According to optB88-vdW, the titanium aluminum oxide TiAlO3 (space group R-3) has a density of states within about 0.4 eV of the Fermi level of 0.339 states/eV per atom, a spin polarisation near the Fermi level of 81.80 % and a largest spin moment on one atom of 0.867 μB.

According to LDA, the lithium silver tin arsenide LiAgSnAs2 (space group P-4m2) has a density of states within about 0.4 eV of the Fermi level of 0.182 states/eV per atom.

According to AM05, Pd substituting for Pt in NaPt3B (space group P6/mmm) (1 in 18) has a density of states within about 0.4 eV of the Fermi level of 0.289 states/eV per atom.

According to MS2, C1 Ge1 Re2 Y1 (space group Cmcm) has a density of states within about 0.4 eV of the Fermi level of 0.548 states/eV per atom.

At the r²SCAN level, Cl substituting for O (6-fold site) in strontium hafnium ruthenium oxide Sr2HfRuO6 (space group I4/m) (16.7% Cl) (remark: doubtful: the average over energy may be far from the value at the Fermi level itself, and can even change the other way) shows a density of states within about 0.4 eV of the Fermi level of 0.130 states/eV per atom and a spin polarisation near the Fermi level of -84.01 %.

At the PBE level, Pb substituting for Ti (site 2 of 2) in lithium titanium sulfide LiTi3S6 (space group P-3m1) (1 in 9) shows a density of states within about 0.4 eV of the Fermi level of 0.432 states/eV per atom.

At the PBE level, C1 Ge2 Si1 (space group P-4m2) shows a density of states within about 0.4 eV of the Fermi level of 0.061 states/eV per atom.

According to PBE, the (010) surface of modderite (CoAs) (7.0 Å film) has a density of states within about 0.4 eV of the Fermi level of 0.877 states/eV per atom, a spin polarisation near the Fermi level of -12.09 % and a largest spin moment on one atom of 0.295 μB.

According to r²SCAN+rVV10, Co1 Ge2 Ni3 Si2 (space group Pm) has a density of states within about 0.4 eV of the Fermi level of 0.290 states/eV per atom.

According to PBEsol, Ru on a lattice site in face-centered cubic Pd (1 in 27) has a density of states within about 0.4 eV of the Fermi level of 1.596 states/eV per atom.

At the PBE level, neutral H at an interstitial site in C1 N2 Nb2 Ti1 (space group P-3m1) (24-atom cell) shows a density of states within about 0.4 eV of the Fermi level of 0.403 states/eV per atom.

At the PBEsol level, Cl substituting for Se in C1 Fe2 In2 Se1 (space group P4mm) (1 in 4) shows a density of states within about 0.4 eV of the Fermi level of 0.606 states/eV per atom.

At the PBEsol level, Cu substituting for Ni in cobalt nickel boride CoNiB2 (space group C2/m) (1 in 6) shows a density of states within about 0.4 eV of the Fermi level of 0.427 states/eV per atom.

At the vdW-DF-C09 level, a neutral Ti-on-Mo antisite (site 1 of 2) in WTiMo2Te8 (space group P3m1) (36-atom cell) shows a density of states within about 0.4 eV of the Fermi level of 0.433 states/eV per atom.

At the PBE level, a neutral native N interstitial in anti-NiAs-type NbN (36-atom cell) shows a density of states within about 0.4 eV of the Fermi level of 0.243 states/eV per atom.

At the PBEsol level, Pb substituting for Ti in zirconium titanium nitride ZrTiN2 (space group R-3m) (1 in 7) shows a density of states within about 0.4 eV of the Fermi level of 0.373 states/eV per atom.

At the WC level, Ba1 Co1 Mn1 O5 Sr1 (space group Pmmm) shows a density of states within about 0.4 eV of the Fermi level of 0.483 states/eV per atom, a spin polarisation near the Fermi level of -59.27 %, a largest spin moment on one atom of 3.002 μB and an energy of mixing from Sr2CoMnO5 and Ba2CoMnO5 in the P4/mmm structure of 5.965 meV/atom.

According to PW91, the hafnium niobium carbide Hf4NbC5 (space group I4/mmm) has a density of states within about 0.4 eV of the Fermi level of 0.213 states/eV per atom.

At the r²SCAN level, Ba substituting for K in cesium potassium silver fluoride Cs2KAgF6 (space group Fm-3m) (1 in 4) (remark: doubtful: the average over energy may be far from the value at the Fermi level itself, and can even change the other way) shows a density of states within about 0.4 eV of the Fermi level of 0.518 states/eV per atom.

According to revTPSS, a neutral Sr vacancy in Sr-Au compound SrAu2 (space group P6/mmm) (36-atom cell) has a density of states within about 0.4 eV of the Fermi level of 0.301 states/eV per atom.

At the PBEsol level, a neutral In vacancy in InAlNSb (space group P3m1) (36-atom cell) shows a density of states within about 0.4 eV of the Fermi level of 0.200 states/eV per atom.

At the PBEsol level, Mn substituting for vanadium in vanadium tungsten nitride VWN2 (space group Imm2) (1 in 8) shows a density of states within about 0.4 eV of the Fermi level of 0.437 states/eV per atom, a spin polarisation near the Fermi level of 2.35 %, a net spin moment of the cell of 3.636 μB and a largest spin moment on one atom of 2.766 μB.

At the PBE level, Sb substituting for Si (site 11 of 13) in C3 Si13 (space group Pm) (3.85% Sb) shows a density of states within about 0.4 eV of the Fermi level of 0.161 states/eV per atom.

According to PBEsol, Mn substituting for Ni in CoNiSi (space group F-43m) (1 in 8) has a density of states within about 0.4 eV of the Fermi level of 1.188 states/eV per atom, a spin polarisation near the Fermi level of -38.78 % and a largest spin moment on one atom of 1.155 μB.

According to optB88-vdW, a neutral Pt vacancy (5-fold site) in molybdenum platinum silicide MoPt2Si3 (space group Pmc2_1) (24-atom cell) has a density of states within about 0.4 eV of the Fermi level of 0.220 states/eV per atom.

At the PBEsol level, In substituting for Sn in SnGe (space group R-3m) (1 in 14) shows a density of states within about 0.4 eV of the Fermi level of 0.133 states/eV per atom.

According to PBEsol, tetrataenite (NiFe) has a density of states within about 0.4 eV of the Fermi level of 0.800 states/eV per atom, a spin polarisation near the Fermi level of -24.81 % and a largest spin moment on one atom of 2.536 μB. Experimentally, Fe0.5Ni0.5 (alloy, Fm-3m) has an ordered moment of 2.6 μB (for Fe, neutron diffraction and magnetometry).

According to PBE, Ge1 Si1 Ti1 (space group P2/c) has a density of states within about 0.4 eV of the Fermi level of 0.354 states/eV per atom.

According to PBEsol, a neutral B vacancy (site 1 of 2) in iridium zinc aluminum boride Ir4ZnAlB4 (space group C2/m) (30-atom cell) (remark: doubtful: the average over energy may be far from the value at the Fermi level itself, and can even change the other way) has a density of states within about 0.4 eV of the Fermi level of 0.199 states/eV per atom.

At the PBE+D3 level, N substituting for O (3-fold site) in monoclinic BaBiO3 (space group C2/m) (4.17% N) shows a density of states within about 0.4 eV of the Fermi level of 0.112 states/eV per atom.

According to PBE, the Zr-Ti-W compound ZrTiW12 (space group Cmmm) has a density of states within about 0.4 eV of the Fermi level of 0.586 states/eV per atom.

According to LAK, C substituting for N (next to 2 Nb and 4 Ta) in tantalum niobium nitride TaNbN2 (space group Pmm2) (25% C) has a density of states within about 0.4 eV of the Fermi level of 0.332 states/eV per atom.